Computed values

Within GFN1-xTB (tight binding), Al₈P₅As₃ (Pm, No. 6) is found to have an energy relative to the Amm2 ordering with 38% unlike pairs of -4.310 meV/atom.